NpCl2F (Cm) by r²SCAN+rVV10 → electron mass (at 2° from a) 49 m_e
MgB4O7 (Cmcm) by DFT (r2SCAN) → electron mass (along c) 0.52 m_e, electron mass (along a) 0.56 m_e, electron mass (along b) 0.78 m_e
KCoBr2F (P21/m) by r²SCAN+U+rVV10 → electron mass (along b) 10 m_e
KNpPuCl6 (P-31c) by r²SCAN+rVV10 → electron mass (in the ab plane) 14 m_e
Ba5Co5O13F (Cc) by r²SCAN+U → electron mass (along b) 4.1 m_e, electron mass (along a) 5.9 m_e
Ba2TbWO6 (C2/m) by r²SCAN+U → electron mass (normal to the ab plane) 0.55 m_e, electron mass (along b) 0.56 m_e
K2CaPu3O12 (C2/m) by DFT (r2SCAN) → electron mass (along b) 2.5 m_e, electron mass (at 11° from a) 16 m_e
Na2SrAsH (P4/mmm) by DFT (r2SCAN) → electron mass (in the ab plane) 0.45 m_e, electron mass (along c) 0.43 m_e
K4La3YS8 (R-3m) by r²SCAN+rVV10 → electron mass (in the ab plane) 0.69 m_e, electron mass (along c) 0.87 m_e
YGaF6 (C2/m) by r²SCAN+rVV10 → electron mass (at 18° from [101]) 0.58 m_e, electron mass (along b) 0.63 m_e, electron mass (at 14° from [10−1]) 0.64 m_e
Fr2Rb3H5 (C2/m) by r²SCAN+rVV10 → electron mass (along [10−1]) 0.47 m_e, electron mass (along b) 0.49 m_e, electron mass (at 22° from the normal to the ab plane) 0.51 m_e
Sm2(Se2O5)2(SeO3) (P21/c) by r²SCAN+rVV10 → electron mass (at 11° from a) 3.0 m_e, electron mass (at 11° from the normal to the ab plane) 5.1 m_e, electron mass (along b) 9.2 m_e
CsAgZnSe2 (Cmme) by r²SCAN+rVV10 → electron mass (along b) 0.26 m_e, electron mass (along c) 0.31 m_e, electron mass (along a) 0.33 m_e
YAuGeTe3 (P21/m) by r²SCAN+rVV10 → electron mass (along b) 0.19 m_e, electron mass (along [10−1]) 0.21 m_e, electron mass (at 11° from [101]) 1.4 m_e
Bi4HgS7 (Cm) by r²SCAN+rVV10 → electron mass (along b) 0.16 m_e, electron mass (at 4° from a) 0.25 m_e, electron mass (at 4° from the normal to the ab plane) 3.2 m_e
C12H16N6O10 (P-1) by r²SCAN+rVV10 → electron mass (at 9° from a) 2.0 m_e, electron mass (at 17° from the normal to the ac plane) 4.8 m_e
BaGa2I8 (C2/m) by r²SCAN+rVV10 → electron mass (at 5° from the normal to the bc plane) 0.29 m_e, electron mass (along b) 0.53 m_e, electron mass (at 5° from c) 0.69 m_e
Cs2LaCeS4 (P2/m) by r²SCAN+rVV10 → electron mass (at 5° from a) 0.69 m_e, electron mass (across that direction) 0.68 m_e
Cs2Li2HfPo4 (C222) by r²SCAN+rVV10 → electron mass (along a) 0.71 m_e, electron mass (along c) 0.99 m_e, electron mass (along b) 2.1 m_e
EuAgMo2O8 (I-4) by DFT (r2SCAN) → electron mass (in the ab plane) 24 m_e
Sr2GeO4 (Ama2) by DFT (r2SCAN) → electron mass (along b) 0.40 m_e, electron mass (along c) 0.42 m_e, electron mass (along a) 0.44 m_e
MgGeSiO5 (C2/c) by DFT (r2SCAN) → electron mass (normal to the bc plane) 0.38 m_e, electron mass (along c) 0.40 m_e, electron mass (along b) 0.42 m_e
LaAg3S3 (R-3) by DFT (r2SCAN) → electron mass (in the ab plane) 0.32 m_e, electron mass (along c) 0.26 m_e
C6N3S2F8 (P-1) by r²SCAN+rVV10 → electron mass (at 5° from b) 2.2 m_e, electron mass (at 7° from a) 6.0 m_e
BaSe (R3m) by r²SCAN+rVV10 → electron mass (in the ab plane) 0.53 m_e, electron mass (along c) 0.60 m_e
SrGeV2O8 (C2/m) by DFT (r2SCAN) → electron mass (along b) 1.5 m_e, electron mass (at 3° from a) 5.1 m_e, electron mass (at 3° from the normal to the ab plane) 21 m_e
K4Ac3NpS8 (R-3m) by r²SCAN+rVV10 → electron mass (in the ab plane) 0.54 m_e, electron mass (along c) 0.80 m_e
LiBaHf2F11 (I4/m) by DFT (r2SCAN) → electron mass (in the ab plane) 8.0 m_e, electron mass (along c) 21 m_e
C13H14FIN2 (P-1) by r²SCAN+rVV10 → electron mass (at 5° from [01−1]) 3.9 m_e, electron mass (at 12° from [011]) 10 m_e, electron mass (at 7° from the normal to the bc plane) 29 m_e
Zr3TeCl7 (P3m1) by r²SCAN+rVV10 → electron mass (in the ab plane) 21 m_e, electron mass (along c) 4.9 m_e
C2H12Cl6N6Sn (C2/c) by r²SCAN+rVV10 → electron mass (at 17° from the normal to the bc plane) 1.1 m_e, electron mass (along b) 1.4 m_e, electron mass (at 17° from c) 1.6 m_e
K2GeSe2S (P-1) by r²SCAN+rVV10 → electron mass (at 2° from c) 0.77 m_e, electron mass (at 19° from b) 1.8 m_e, electron mass (at 11° from the normal to the bc plane) 3.6 m_e